Calculated properties

Crystal & System & Method & Remark & Result \\
\hline
reaction SiH3CH3* → CH3* + SiH3* on Si-terminated tetragonal MoSi2(112) precovered with 3.6 (Cp) per nm² & A = 1.65 nm² & optB88-vdW//rev-vdW-DF2 & not checked against measurements; the layer rearranges into a higher form than its reference, and a lower one may exist; the search may have missed a lower arrangement of the layer & reaction energy with each species adsorbed separately 0.09 eV \\
Ge(100)-(2×1), with one F on each dimer atom & etch step (*Ge)2(*GeF)GeF + Br(g) → (*Ge)2GeBrF + *GeF• (Br• breaking the Ge-Ge dimer bond), 1.28 nm² cell & r2SCAN+rVV10 & not checked against measurements; without the halogen atom's spin-orbit coupling & reaction energy ΔE$_{r}$ from the isolated reactants to the product -2.15 eV \\
the reaction CO2* → CO* + O* on Ir(111) precovered with 3.9 CO per nm² & 1.03 nm² cell & r2SCAN+rVV10//rev-vdW-DF2 & not checked against measurements & reaction energy with each species adsorbed separately -0.74 eV \\
chlorinated m-HfO$_{2}$(-111) with 9.2 Cl/nm² & ligand transfer Cl* + HI → I* + HCl, which hands I to a top Hf atom (originally bonded to 4 O and 3 Cl), cell area 1.31 nm² & r2SCAN+rVV10 & not checked against measurements; a far lower form of the product probably exists; includes the strain of a crowded layer; the product has a lower form & reaction energy from the separated reactants to the separated products 1.69 eV; product desorption energy 0.70 eV \\
fluorinated α-Al2O3(0001), with 10.2 F per nm² & ligand transfer F* + AlCl(CH3)2 → CH3* + AlFCl(CH3), which hands CH3 to a top Al atom (originally bonded to 2 O and 2 F; already with 1 CH3 in place of as many F), 1.37 nm² cell & r2SCAN+rVV10 & not checked against measurements; the ligand ends on another atom; the starting surface has a lower form & reaction energy from the separated reactants to the separated products -0.23 eV; product desorption energy 0.23 eV \\
Al(CH$_{3}$)* + H* → Al* + CH$_{4}$* on Al/Ru-terminated RuAl(110) & - & r2SCAN+rVV10//rev-vdW-DF2 & this method puts whole depositions too far uphill; the slab's lower magnetic state isn't used & reaction energy with each species adsorbed separately 0.70 eV \\
reaction Hf(CH3O)(MeCp)(CH3)* → Hf(CH3O)(CH3)* + (MeCp)* on Si-terminated HfSi(210) (axes b < c < a) & - & optB88-vdW//rev-vdW-DF2 & this method puts whole depositions too far uphill & reaction energy with each species adsorbed separately 1.02 eV \\
reaction Mo((CH3)3CNH)((CH3)3CN)N* + H* → Mo((CH3)3CN)N* + (CH3)3CNH2* on Mo/N-terminated β-Mo2N(001) & - & optB88-vdW//rev-vdW-DF2 & this method puts whole depositions too far uphill; the program warned about an electronic state & reaction energy with each species adsorbed separately 0.81 eV \\
dissociation of adsorbed CH$_{3}$OH into adsorbed CH$_{2}$OH and H on Rh(100) & - & RPBE//rev-vdW-DF2 & not checked against measurements & reaction energy with each species adsorbed separately 0.04 eV \\
CHCNH* → CHCN* + H* on Al/Cu-terminated θ-CuAl$_{2}$(101) & - & RPBE//rev-vdW-DF2 & not checked against measurements & reaction energy with each species adsorbed separately -0.50 eV \\
*AlH(CH$_{3}$)$_{2}$Cl + *NiCl → *Al(CH$_{3}$)$_{2}$Cl + *NiHCl on Al-terminated NiAl(100) & - & rev-vdW-DF2 & this method puts whole depositions too far uphill; a bond is so stretched that an adsorbate may be little more than its pieces & reaction energy with each species adsorbed separately -0.27 eV \\
OH-containing amorphous SiO$_{2}$ (OH/Si molar ratio 1/6, cell composition Si$_{36}$O$_{75}$H$_{6}$) & reaction Si-O + H2S → Si-SH + H-O of one molecule with one Si-O bond, one bond selected for low E$_{TS}$, r = 1.63 Å, CN(attacked Si) = 4 O, CN(leaving O) = 2 Si, θ(Si–O–Si) = 136° & rev-vdW-DF2 on r2SCAN+rVV10 geometries & the same calculation in r2SCAN+rVV10 missed its lab check on reaction energies; the glass is a bond-switching model & ΔE$_{rxn}$ (vs. free molecule + empty glass, negative = favourable) 0.49 eV \\
amorphous SiO2 with 4.1 OH per nm² & etch step (*O)2Si(OH)2 + H2O(g) + H2O(g) → (*O)Si(OH)3 + *OH + H2O(g) (H2O breaking the Si-O back bond, with a second H2O as the proton's relay), at a site where one Si atom starts bonded to O at 1.60, O at 1.63, O at 1.64, O at 1.64 Å, 1.45 nm² cell & RPBE//r2SCAN+rVV10 & not checked against measurements; one patch of a glass that a learned potential made; one site of one small amorphous model; the surface is metastable, as it has a lower form & reaction energy from the separated reactants to the separated products 0.27 eV; minimum ΔE$_{rxn}$ over the sites sampled (separated reactants → separated products) -0.41 eV; reaction energy from the separated reactants to the adsorbed products, before desorption -0.04 eV \\
CH$_{3}$C(O)CHC(CH$_{2}$)O* scission to CH$_{3}$C(O)CHCCH$_{2}$* + O* on Si-terminated PtSi (011) (axis convention b < a < c) precovered by 15.8 Si nm⁻² & A = 1.58 nm² & optB88-vdW//rev-vdW-DF2 & not checked against measurements; the surface itself rearranges; the layer rearranges into a higher form than its reference, and a lower one may exist; the search may have missed a lower arrangement of the layer & reaction energy with each species adsorbed separately -0.53 eV \\
(0001) surface of LaF$_{3}$ & ligand transfer F* + SiFCl3 → Cl* + SiF2Cl2, which hands Cl to a top La atom (originally bonded to 9 F), cell area 1.33 nm² & ωB97M-V//r2SCAN+rVV10 & not checked against measurements; other bonds change too & reaction energy from the most stable bound state found to the separated products 0.76 eV \\
monoclinic ZrO$_{2}$(-111) bearing 4.5 bridging OH per nm² (hydroxylated) & reaction O-H* + HfCp(NMe2)3 → O-Hf(C5H5)(NMe2)2* + HNMe2 (first ligand exchange), simulation cell of area 1.33 nm² & HSE06-D3(BJ)//r2SCAN+rVV10 & not checked against measurements & reaction energy from separated reactants to separated products -2.44 eV; net energy change from isolated reactants to isolated products at the most favorable site examined -2.49 eV; reaction energy from isolated reactants to adsorbed products (before desorption) -2.60 eV; desorption energy of the gas-phase product 0.16 eV \\
a-Si:H with 10 at.% H (H$_{12}$Si$_{108}$ model) & reaction Si-H + NH3 → Si-NH2 + H2 of one molecule with one Si-H bond, for a typical Si–H bond of 1.5 Å, d(Si–H) = 1.50 Å and d(Si–Si) = 2.30, 2.32, 2.32 Å at the attacked Si, departing H coordinated to 1 Si & rev-vdW-DF2 on r2SCAN+rVV10 geometries & the same calculation in r2SCAN+rVV10 missed its lab check on reaction energies; a learned potential made the glass; some cells of the glass have a lower form & energy of reaction (referenced to the free gas and pristine glass, with the byproduct desorbed to the gas phase, negative when favorable) -0.30 eV \\
reaction Ni(EtCp)2* → Ni(EtCp)* + (EtCp)* on Ni/Si-terminated NiSi(010) (axes b < a < c) & - & RPBE//rev-vdW-DF2 & this method puts whole depositions too far uphill; may include a sideways shift of the top layer, which this method favours & reaction energy with each species adsorbed separately -1.60 eV \\
Al(CH$_{3}$)$_{2}$ClI(ads) → Al(CH$_{3}$)$_{2}$Cl(ads) + I(ads) on Al/Cu-terminated η2-CuAl(001) in the b < c < a axis setting & - & r2SCAN+rVV10//rev-vdW-DF2 & this method puts whole depositions too far uphill & reaction energy with each species adsorbed separately -0.44 eV \\
Al$_{3}$O$_{3}$N glass & reaction Al-O + HCl → Al-Cl + H-O of one molecule with one Al-O bond, single site chosen for a low-energy product: bond length 1.7 Å, Al under attack with 4 O neighbors, departing O with 2 Al neighbors and a bond angle of 166° & rev-vdW-DF2 on r2SCAN+rVV10 geometries & the same calculation in r2SCAN+rVV10 missed its lab check on reaction energies; a learned potential made the glass; other bonds change too; the search is unsure in glasses with a metal; the molecule falls apart with no barrier; the attacked bond doesn't fully break & ΔE$_{rxn}$ (vs. free molecule + empty glass, negative = favourable) 0.39 eV \\
the reaction MoO2(acac)2* + O* → MoO2(CH3C(O)CHC(CH2)O)(acac)* + OH* on Mo(321) & acac: acetylacetonate & r2SCAN+rVV10//rev-vdW-DF2 & this method puts whole depositions too far uphill & reaction energy with each species adsorbed separately -0.85 eV \\
Ni(111) with 1.2×10¹⁴ cm⁻² Cl adsorbed on the terrace & etch step *Ni + *Cl → NiCl(g) (the Ni is an adatom, and takes Cl from the terrace), cell area 0.83 nm² & RPBE//r2SCAN+rVV10 & not checked against measurements; the open-shell product is less sure & reaction energy including product desorption 2.33 eV; product desorption energy 2.31 eV; desorption energy of the gaseous product relative to its most stable adsorbed state found 2.51 eV \\
InP(111)A-2×2, otherwise clean & reaction H* + H* → H2(g) (recombinative desorption) at two bonded surface atoms (In-H and P-H), surface supercell of 1.80 nm² & ωB97M-V//r2SCAN+rVV10 & not checked against measurements & ΔE$_{rxn}$ (separated products) 0.20 eV; surface reaction energy excluding product desorption 0.13 eV; desorption energy of the gaseous product 0.07 eV \\
bare c(4×4)β-reconstructed GaAs(001) surface & reaction NH3(g) → NH2* + H* (dissociative adsorption) at the two atoms of one dimer (bare As and bare As), dimer at the centre of its block, simulation cell of 1.28 nm² & rev-vdW-DF2//r2SCAN+rVV10 & not checked against measurements; other bonds change too & overall reaction energy, from the separated reactants to the product 1.53 eV \\
otherwise H-covered Si(001)-2×1, with its top layer of Ge & reaction GeH2C4H9* → GeH3* + CH2C(CH3)2(g) (β-hydride elimination; the group's β H atom goes to the Ge atom that bore the alkyl) at the two atoms of one dimer (Ge-GeH2C4H9 and Ge-H), simulation cell of area 2.36 nm² & r2SCAN+rVV10 & not checked against measurements & reaction energy to the separated products 1.24 eV; ΔE$_{rxn}$ to the adsorbed products, prior to product desorption 1.05 eV; desorption energy of the gas-phase product 0.20 eV \\
GeSe glass & reaction Ge-Ge + HF → Ge-F + H-Ge of one molecule with one Ge-Ge bond, site-averaged over 3 representative bonds & rev-vdW-DF2 on r2SCAN+rVV10 geometries & the same calculation in r2SCAN+rVV10 missed its lab check on reaction energies; a learned potential made the glass; many such bonds gave no path & ΔE$_{rxn}$ (vs. free molecule + empty glass, negative = favourable) 0.31 eV \\
the reaction Al(iPr-amd)(CH3)2* → Al(CH3)2* + iPr-amd* on Co(0001) & iPr-amd: N,N'-diisopropylacetamidinate & optB88-vdW//rev-vdW-DF2 & this method puts whole depositions too far uphill & reaction energy with each species adsorbed separately 0.09 eV \\
Ru(10-10) with 1.1 F per nm² on its terrace & etch step *Ru + *F → RuF(g) (the Ru is an adatom, and takes F from the terrace), 0.92 nm² cell & RPBE//r2SCAN+rVV10 & not checked against measurements; its electronic state is in doubt; r2SCAN+rVV10's magnetism here may be an artefact; the open-shell product is less sure & reaction energy including product desorption 5.11 eV; product desorption energy 4.95 eV; desorption energy of the gaseous product relative to its most stable adsorbed state found 5.60 eV \\
reaction Ni(iPr-dad)* → Ni(CH3CH(CH3)NCHCHNC(CH3)CH3)* + H* on Al-terminated Ni2Al3(10-11) & iPr-dad: 1,4-diisopropyl-1,4-diazabutadiene & r2SCAN+rVV10//rev-vdW-DF2 & this method puts whole depositions too far uphill & reaction energy with each species adsorbed separately 0.12 eV \\
amorphous La2Hf2O7 & reaction La-O + H2O → La-OH + H-O of one molecule with one La-O bond, lowest found in a search over such bonds & r2SCAN on r2SCAN+rVV10 geometries & the same calculation in r2SCAN+rVV10 missed its lab check on reaction energies; a learned potential made the glass; the search is unsure in glasses with a metal; the attacked bond doesn't fully break; the energy may include a settling of the glass & ΔE$_{rxn}$ (vs. free molecule + empty glass, negative = favourable) -1.55 eV \\
reaction SiH4* + F* → SiH3* + HF* on Si-terminated IrSi(011) (axes b < a < c) precovered with 5.1 F per nm² & A = 1.57 nm² & rev-vdW-DF2 & not checked against measurements; an adsorbed state may be short-lived; it may split as it lands; the surface itself rearranges; the layer rearranges into a higher form than its reference, and a lower one may exist & reaction energy with each species adsorbed separately -1.23 eV \\
reaction Hf(HN(CH3)2)(N(CH3)2)2Cp(NH)* → Hf(N(CH3)2)2Cp(NH)* + HN(CH3)2* on Hf/N-terminated HfN(100) & - & optB88-vdW//rev-vdW-DF2 & this method puts whole depositions too far uphill & reaction energy with each species adsorbed separately -0.70 eV \\